{"compound": "Cs2PbF2Cl2", "space_group": "I4/mmm", "system": "(100) surface, 4.9 Å film", "method": "hybrid DFT (HSE06)", "electron affinity [eV]": 1.02}
{"compound": "Be1 Te2 Zn1(010) surface", "space_group": "No. 33", "system": "thickness t = 8.2 Å", "method": "PBEsol+U", "electron affinity [eV]": 3.23}
{"compound": "Ag2 Al1 F5(010) surface", "space_group": "No. 71", "system": "thickness t = 14.0 Å", "method": "AM05", "electron affinity [eV]": 5.39}
{"compound": "BiGaO3", "space_group": "Pcca", "system": "(001) surface, 19.8 Å film", "method": "DFT (PBEsol)", "electron affinity [eV]": 3.00}
{"compound": "MgLa2PtO6", "space_group": "P21/c", "system": "(010) surface, 8.5 Å film", "method": "DFT (PBEsol)", "electron affinity [eV]": 4.76}
{"compound": "O2 Sr1(010) surface", "space_group": "No. 71", "system": "thickness t = 10.9 Å", "method": "hybrid DFT (HSE06)", "electron affinity [eV]": 1.53}
{"compound": "Cd1 Mg1 Te3 Zn1", "system": "(010) slab, ~9 Å thick, indexed on the ordered crystal's axes", "method": "DFT (PBEsol)", "electron affinity [eV]": 3.54}
{"compound": "O2 Pt1(110) surface", "space_group": "No. 205", "system": "thickness t = 10.4 Å", "method": "DFT (PBEsol)", "electron affinity [eV]": 6.27}
{"compound": "As2 Cs2 Ga2 O1(110) surface", "space_group": "No. 12", "system": "thickness t = 11.4 Å", "method": "hybrid DFT (HSE06)", "electron affinity [eV]": 1.37}
{"compound": "CdZn2Te3", "space_group": "Cmc21", "system": "(100) surface, 13.1 Å film", "method": "HSEsol", "electron affinity [eV]": 3.46}
{"compound": "Nb1 O4 Rh1(110) surface", "space_group": "No. 109", "system": "thickness t = 11.9 Å", "method": "hybrid DFT (HSE06)", "electron affinity [eV]": 5.38}
{"compound": "Au1 P1 Sr1(100) surface", "space_group": "No. 109", "system": "thickness t = 4.3 Å", "method": "DFT (r2SCAN)", "electron affinity [eV]": 1.58}
{"compound": "Ga4 O8 Si1(001) surface", "space_group": "No. 12", "system": "thickness t = 15.1 Å", "method": "TM", "electron affinity [eV]": 5.31}
{"compound": "I5 K2 Mn1(100) surface", "space_group": "No. 107", "system": "thickness t = 8.3 Å", "method": "DFT (r2SCAN)", "electron affinity [eV]": 5.56}
{"compound": "Ag2 Hg1 Se4 Si1(100) surface", "space_group": "No. 121", "system": "thickness t = 11.7 Å", "method": "hybrid DFT (HSE06)", "electron affinity [eV]": 4.79}
{"compound": "I6 Li2 Se1", "space_group": "No. 148", "system": "2D form, 1-layer", "method": "r2SCAN+D4", "electron affinity [eV]": 4.53}
{"compound": "Ga1 In1 Te2", "space_group": "No. 164", "system": "2D form, 3-layer", "method": "rVV10", "remark": "doubtful", "electron affinity [eV]": 4.62}
{"compound": "Cr1 La1 O1 Se2(010) surface", "space_group": "No. 12", "system": "thickness t = 5.8 Å", "method": "hybrid DFT (HSE06)", "electron affinity [eV]": 3.06}
{"compound": "Au1 La1 S2(010) surface", "space_group": "No. 12", "system": "thickness t = 11.5 Å", "method": "DFT (PBEsol)", "electron affinity [eV]": 3.70}
{"compound": "As1 Hg1 P1(112̄0) surface", "space_group": "No. 160", "system": "thickness t = 7.0 Å", "method": "hybrid DFT (HSE06)", "electron affinity [eV]": 4.61}
{"compound": "BaCdS2", "space_group": "Pnma", "system": "(001) surface, 6.9 Å film", "method": "hybrid DFT (HSE06)", "electron affinity [eV]": 3.42}
{"compound": "Cd3 S5 Zn2(100) surface", "space_group": "No. 44", "system": "thickness t = 7.9 Å", "method": "hybrid DFT (HSE06)", "electron affinity [eV]": 3.72}
{"compound": "F6 Pd1 Sr1(112̄0) surface", "space_group": "No. 166", "system": "thickness t = 3.6 Å", "method": "HISS", "electron affinity [eV]": 5.42}
{"compound": "Al4 In1 N5(100) surface", "space_group": "No. 82", "system": "thickness t = 7.1 Å", "method": "r2SCAN+SOC", "electron affinity [eV]": 5.08}